1. hexagonal Al1 B1 N2 in P-6m2: rVV10 (remark: doubtful: the cell and its end members may not have kept one structure) mixing enthalpy with respect to P-6m2 BN and P-6m2 AlN 673.6 meV atom⁻¹